Simulation summary

TaNb2 [Fd-3m] by PBEsol+DMFT -> computed band gap 0.00 eV
γ-InSe by r²SCANh -> computed smallest direct gap 1.247 eV; vs experiment: smallest direct gap = 1.35 eV (rhombohedral)
delafossite CuInO2 [R-3m], +2.4% shear strain between [0001] and [1-100] by PBEsol -> energy relative to the unstrained cell 0.438 meV/atom, shear stress 0.429 GPa
rhombohedral Sn2HfS6 [R-3], at p = 1.5 GPa by DD-r²SCANH -> computed smallest direct gap 2.075 eV
orthorhombic HfCu2BaS4 [I222], in the unit cell of BaCu2HfSe4 by PBEsol -> computed smallest direct gap 1.647 eV
hexagonal TiS [P63/mmc], biaxially strained by -1.6% in the (10-10) plane by HSE06 (remark: doubtful: the average over energy may be far from the value at the Fermi level itself, and can even change the other way) -> density of states within about 0.2 eV of the Fermi level 0.325 states/eV per atom
tetragonal Ni2CuY3 [P4/mmm] by HSE06 (remark: without LO-TO splitting) -> highest zone-center phonon frequency 181 cm-1
rhombohedral BiAlO3 [R3c] by mBJ -> computed smallest direct gap 3.902 eV